| Formula | Symmetry | Case | Theory | IP [eV] |
|---|---|---|---|---|
| Sr2AuBi | Fm-3m | (110) surface, 8.3 Å film | HSE12s | 3.2 |
| α-uranium(VI) oxide | P-3m1, no. 164 | (10-10) surface, 9.8-Å-thick slab | r2SCAN | 7.6 |
| SrCaAg2As2 | P-3m1 | (11-20) surface, 8.9 Å film | r2SCAN | 3.7 |
| Li2PtBr6 | P-31m, no. 162 | nanosheet, layer count 3 | HSE12s | 8.0 |